Computed values

DFT (PBEsol) run on trigonal As₂CaMg₂O₈ (space group P-3) finished: formation energy = -2.13 eV atom⁻¹
r2SCAN meta-GGA run on monoclinic As₂BaBi (space group C2/m) finished: mass per unit volume = 6.464 g cm⁻³, average nearest-neighbour interatomic distance = 2.730 Å, lattice parameter a = 12.59 Å, cell parameter along the b axis = 8.324 Å, c lattice constant = 5.264 Å, ∠(a, c) of the conventional cell = 112.4 °
DFT (PBEsol) run on monoclinic Ag₂Co₃Ni (space group C2/m) finished: net magnetization = 0.89 μ_B/atom
PET-OMat-S (machine-learned potential) run on GaAl2P3 (space group I-4m2), at 1 GPa finished: directionally averaged lattice thermal conductivity κL at 300 K = 42.16 W/m-K, κph(300 K) perpendicular to the c axis = 47.10 W/m-K, mean phonon thermal conductivity κph at 300 K, excluding phonon-isotope scattering = 43.10 W/m-K